At the RPBE//r²SCAN+rVV10 level, the etch step (*Si)2(*SiH)SiI + HI(g) → (*Si)(*SiH)SiI2 + *SiH (HI breaking the Si-Si back bond) on hydrogen-passivated Si(100)-2×1 surface with one hydrogen atom on each dimer atom (1.18 nm² cell) (remark: r2SCAN+rVV10 missed its lab check on barriers; a lower path may exist) shows an activation barrier (from the adsorbed state) of 1.89 eV, a transition-state energy (relative to the separated reactants) of 1.94 eV, a reverse barrier of 0.40 eV and an overall barrier (largest rise from any state to a later one) of 1.94 eV. According to HSE06-D3(BJ)//r²SCAN+rVV10 with a ωB97M-V cluster correction, the reaction O-Sn(NMe2)3* + H2 → O-SnH(NMe2)2* + HNMe2 (co-reactant's ligand exchange; following O-H* + Sn(NMe2)4 → O-Sn(NMe2)3* + HNMe2; the grafted Sn is bonded to one O of the surface) on α-cristobalite SiO2(101) with 4.9 single silanols per nm² (1.63 nm² cell) (remark: r2SCAN+rVV10 missed its lab check on barriers) has an activation barrier (from the adsorbed state) of 0.99 eV, a transition-state energy (relative to the separated reactants) of 0.88 eV, a reverse barrier (from the adsorbed products) of 1.46 eV and an overall barrier (largest rise from any state to a later one, desorption included) of 0.99 eV. According to r²SCAN+rVV10, the reaction O-AlH2(NMe3)* + H2O → O-AlH(OH)(NMe3)* + H2 (co-reactant's ligand exchange; following O-H* + AlH3(NMe3) → O-AlH2(NMe3)* + H2; the grafted Al is bonded to one O and one OH of the surface) on hydroxylated α-phase Al2O3(0001) at 15.3 bridging OH per nm² (1.37 nm² cell) (remark: this method missed its lab check on barriers) has an activation barrier (from the adsorbed state) of 0.43 eV, a transition-state energy (relative to the separated reactants) of -0.28 eV and a reverse barrier (from the adsorbed products) of 1.13 eV. At the rev-vdW-DF2//r²SCAN+rVV10 level, the etch step (*Ge)2(*GeF)GeF + H2O(g) → (*Ge)2GeF(OH) + *GeHF (H2O breaking the Ge-Ge dimer bond) on fluorine-passivated Ge(100)-2×1 surface with one fluorine atom on each dimer atom (1.28 nm² cell) (remark: r2SCAN+rVV10 missed its lab check on barriers) shows an activation barrier (from the adsorbed state) of 0.75 eV, a transition-state energy (relative to the separated reactants) of 0.11 eV and a reverse barrier of 0.71 eV. At the rev-vdW-DF2//r²SCAN+rVV10 level, the etch step (*N)3Si(OH) + H2O(g) + H2O(g) → (*N)2Si(OH)2 + *NH + H2O(g) (H2O breaking the Si-N back bond, with a second H2O as the proton's relay) on amorphous Si3N4 surface terminated with 4.3 NH2 and 4.3 NH per nm² (at the Si that starts bonded to O at 1.65, N at 1.73, N at 1.78 and N at 1.79 Å, whose 1.78 Å bond breaks, 1.16 nm² cell) (remark: r2SCAN+rVV10 missed its lab check on barriers; a higher saddle may lie on the way; its edge-sharing tetrahedra may be unusually reactive; one patch of a glass that a learned potential made; one site of one small amorphous model; the surface is metastable, as it has a lower form) shows an activation barrier (from the adsorbed state) of 1.59 eV, a transition-state energy (relative to the separated reactants) of 0.21 eV and a reverse barrier (from the adsorbed products) of 0.71 eV. At the RPBE//r²SCAN+rVV10 level, the reaction O-GaMe2* + H2O → O-GaMe(OH)* + CH4 (co-reactant's ligand exchange; following O-H* + GaMe3 → O-GaMe2* + CH4; the grafted Ga is bonded to one O and one OH of the surface) on hydroxylated monoclinic HfO2(-111), with 2.3 terminal OH and 2.3 bridging OH per nm² (1.31 nm² cell) (remark: r2SCAN+rVV10 missed its lab check on barriers; a higher saddle may lie on the way; the barrier may be largely the molecule's release from another site) shows an activation barrier (from the adsorbed state) of 1.19 eV, a transition-state energy (relative to the separated reactants) of 0.45 eV and a reverse barrier (from the adsorbed products) of 1.80 eV. According to RPBE//r²SCAN+rVV10, the etch step (*As)2(*AsH)GaBr → the surface without it + GaBr(g) (GaBr leaving; once the site has reacted with 1 HBr) on bare (110) surface of GaAs (1.35 nm² cell) (remark: not checked against measurements; a spin crossing wasn't calculated; a structure isn't fully relaxed; it's only for a move to another site; the saddle may be that of another motion) has an activation barrier of 2.10 eV and a reverse barrier (from the adsorbed products) of 1.11 eV. According to RPBE//r²SCAN+rVV10, the etch step CH3F(g) → CH3 (on 3 Ni) + F (on 3 Ni) (CH3F breaking its C-F bond) on Ni (111) surface, no adsorbates (0.83 nm² cell) (remark: not checked against measurements) has an activation barrier (from the adsorbed state) of 1.26 eV, a transition-state energy (relative to the separated reactants) of 1.51 eV, a reverse barrier of 1.67 eV and an overall barrier (largest rise from any state to a later one) of 1.51 eV. According to r²SCAN+rVV10, the reaction PHC(CH3)3* → PH* + H* + CH2C(CH3)2(g) (β-hydride elimination; the group's β H atom goes to a surface Ge atom that is two bonds from its site) at the two atoms of one dimer (Ge-PHC(CH3)3 and Ge-H) on (001)-(2×1) surface of Si with a Ge surface layer one atom thick, clean away from the reaction site (2.36 nm² cell) (remark: not checked against measurements) has an activation barrier of 2.25 eV and a reverse barrier (from an intermediate) of 1.35 eV. At the RPBE//r²SCAN+rVV10 level, the etch step Cl2(g) → 2 Cl (each on 1 Si) (Cl2 breaking its Cl-Cl bond) on uncovered 4H-SiC(11-20) (1.07 nm² cell) (remark: not checked against measurements; a spin crossing wasn't calculated; the path was followed in a higher electronic state; the saddle may be that of another motion) shows an activation barrier (from the adsorbed state) of 0.05 eV, a transition-state energy (relative to the separated reactants) of -0.13 eV and a reverse barrier of 3.03 eV. At the rev-vdW-DF2//r²SCAN+rVV10 level, the etch step CH3F(g) → CH3 (on 1 Zr) + F (on 1 Zr) (CH3F breaking its C-F bond) on bare ZrN(100) surface (1.36 nm² cell) (remark: not checked against measurements) shows an activation barrier (from the adsorbed state) of 0.39 eV, a transition-state energy (relative to the separated reactants) of -0.06 eV and a reverse barrier of 2.95 eV. According to r²SCAN+rVV10, the etch step (*Cl)(*PCl)GaCl2 → the surface without it + GaCl3(g) (GaCl3 leaving; once the site has reacted with 3 Cl2) on bare GaP(110) surface (1.25 nm² cell) (remark: not checked against measurements; no saddle was found) has an activation barrier of 1.26 eV and an overall barrier (largest rise from any state to a later one, desorption included) of 1.26 eV.